{"formula": "trigonal PbTiS2Se2", "sg": "P3m1", "case": "constrained to the SnTiS2Se2 lattice", "xc": "DFT-LDA", "density of electronic states g(E) within roughly 0.4 eV on either side of the Fermi level [states/eV per atom]": 0.489}
{"formula": "tetragonal Zr8Ni3Ge", "sg": "P422", "xc": "r2SCAN meta-GGA", "density of electronic states g(E) within roughly 0.4 eV on either side of the Fermi level [states/eV per atom]": 1.162}
{"formula": "tetragonal Ba2Sr2Cd4Si3Ge", "sg": "I4mm", "case": "constrained to the Ba2Sr2Mg4Si3Ge lattice", "xc": "BLYP", "density of electronic states g(E) within roughly 0.4 eV on either side of the Fermi level [states/eV per atom]": 0.227}
{"formula": "rhombohedral Mo3PdSe8", "sg": "R-3", "xc": "PBEsol+SOC", "density of electronic states g(E) within roughly 0.4 eV on either side of the Fermi level [states/eV per atom]": 0.606, "largest on-site spin moment [Bohr magnetons]": 1.101, "maximum on-site orbital magnetic moment (absolute value) [Bohr magnetons]": 0.010}
{"formula": "Ni2PtAg3Bi6", "sg": "R-3", "case": "-1% biaxial strain in the (0001) plane", "xc": "r2SCAN+SOC", "density of electronic states g(E) within roughly 0.4 eV on either side of the Fermi level [states/eV per atom]": 0.371, "E(ε) − E(0) [meV/atom]": 1.446, "mean in-plane normal stress in the tension-positive convention [GPa]": -1.038}
{"formula": "tetragonal La2W4Pb2SiGeC2", "sg": "I4mm", "xc": "HISS", "density of electronic states g(E) within roughly 0.4 eV on either side of the Fermi level [states/eV per atom]": 0.301, "energy of mixing ΔE_mix (reference states: La2W4SiGe3C2 and La2W4Pb3SiC2, both in space group I4mm) [meV/atom]": -38.23}
{"formula": "orthorhombic SrAuSi3", "sg": "Fmm2", "xc": "DFT-LDA", "density of electronic states g(E) within roughly 0.4 eV on either side of the Fermi level [states/eV per atom]": 0.252}
{"formula": "Nb3ZnPt4", "sg": "I4/mmm", "xc": "DFT (PBEsol)", "density of electronic states g(E) within roughly 0.4 eV on either side of the Fermi level [states/eV per atom]": 0.666, "isotropic shear modulus μ (Hill approximation) [GPa]": 106.1, "Hill Young's modulus EH [GPa]": 277.5, "highest Γ-point phonon frequency of the simulation cell [1/cm]": 243.4, "energy of mixing ΔE_mix (reference states: NbPt and ZnPt, both in space group P4/mmm) [meV/atom]": 126.0, "Hill-averaged Poisson ratio": 0.308}
{"formula": "trigonal HfNbTiN3", "sg": "P312", "xc": "DFT (PBEsol)", "density of electronic states g(E) within roughly 0.4 eV on either side of the Fermi level [states/eV per atom]": 0.511, "isotropic shear modulus μ (Hill approximation) [GPa]": 167.8, "Hill Young's modulus EH [GPa]": 420.9, "elastic constant C11 [GPa]": 474.8, "elastic constant C12 [GPa]": 148.7, "elastic constant C13 [GPa]": 179.5}
{"formula": "Co3Ir", "sg": "P-6m2", "xc": "r2SCAN meta-GGA", "density of electronic states g(E) within roughly 0.4 eV on either side of the Fermi level [states/eV per atom]": 0.879, "spin polarization near EF [%]": -46.70, "highest Γ-point phonon frequency of the simulation cell [1/cm]": 255.6, "largest on-site spin moment [Bohr magnetons]": 2.003}
{"formula": "monoclinic Sc4TiVPt6", "sg": "C2/m", "xc": "r2SCAN meta-GGA", "density of electronic states g(E) within roughly 0.4 eV on either side of the Fermi level [states/eV per atom]": 0.648, "spin polarization near EF [%]": 6.89, "largest on-site spin moment [Bohr magnetons]": 2.612}
{"formula": "monoclinic Ba3La3AlGa2Si3", "sg": "C2", "xc": "r2SCAN meta-GGA", "density of electronic states g(E) within roughly 0.4 eV on either side of the Fermi level [states/eV per atom]": 0.595}
{"formula": "rhombohedral Hf2TaZr3N6", "sg": "R32", "xc": "WC", "density of electronic states g(E) within roughly 0.4 eV on either side of the Fermi level [states/eV per atom]": 0.301}
{"formula": "orthorhombic MgCdCu4O6", "sg": "Pmm2", "xc": "r2SCAN meta-GGA", "remark": "doubtful: a missing or small moment may come from starting with too little spin, or none", "density of electronic states g(E) within roughly 0.4 eV on either side of the Fermi level [states/eV per atom]": 0.317}
{"formula": "orthorhombic TaVIr2O8", "sg": "Immm", "case": "(001)-plane biaxial strain: +1%", "xc": "N12", "density of electronic states g(E) within roughly 0.4 eV on either side of the Fermi level [states/eV per atom]": 0.505, "largest on-site spin moment [Bohr magnetons]": 0.000, "E(ε) − E(0) [meV/atom]": 4.139, "mean in-plane normal stress in the tension-positive convention [GPa]": 6.585}
{"formula": "tetragonal Cr3WSb8", "sg": "P422", "xc": "PBEsol+SOC", "density of electronic states g(E) within roughly 0.4 eV on either side of the Fermi level [states/eV per atom]": 0.657, "largest on-site spin moment [Bohr magnetons]": 3.202, "maximum on-site orbital magnetic moment (absolute value) [Bohr magnetons]": 0.039}